DFT results

Compound  System  Theory  Remark  Thermodynamic transition level -1/-2 above the valence band edge for -2% biaxial strain on (001), in the most stable defect orientation [eV]  Thermodynamic transition level -1/-2 above the valence band edge for +2% biaxial strain on (001), in the most stable defect orientation [eV]
diamond cubic elemental silicon  defect pair of substitutional Al and substitutional Al (Al(Si)–Al(Si)), minimum-energy configuration at every charge state  HSE06  the pair may not be bound; a charge isn't stable at this strain  0.966  0.896